Calculated properties

formula  space group  system  method  remark  result
Li<sub>2</sub>LaAlO<sub>4</sub>  I-42m, tetragonal  -  GAM  -  energy of formation -2.4 eV per atom
HfSn<sub>2</sub>S<sub>4</sub>Se<sub>2</sub>  Cm, monoclinic  -  r2SCAN+D3(BJ)  -  lowest optical phonon at the zone centre (negative if imaginary) 43.81 cm⁻¹
Al2CS  I-42d  -  PBEsol  -  mean electron mass 0.32 electron masses
YCoAl<sub>5</sub>  P4/mmm, tetragonal  +1% strain applied along the [100] axis  r2SCAN  -  density of states within about 0.2 eV of the Fermi level 0.257 states/eV per atom; energy relative to the unstrained cell 1.017 meV/atom; uniaxial stress, positive in tension 1.956 GPa
CaNiF<sub>6</sub>  R-3, rhombohedral  +3% strain applied along the [1-100] axis  PBEsol  -  volume 13 Å³ per atom
WSTe  R3m  at 3 GPa  RS-DDH  -  calculated smallest direct gap 1.835 eV
BaAg2TiF8  P2/m  -1.5% biaxial strain in the (100) plane  r2SCAN  without LO-TO splitting  top optical phonon 592 cm⁻¹
ordered In<sub>0.75</sub>Al<sub>0.25</sub>As  P3m1, trigonal  under biaxial strain of +1.5% in the (0001) plane, other dimensions fixed  PBEsol  without LO-TO splitting  top optical phonon 336 cm⁻¹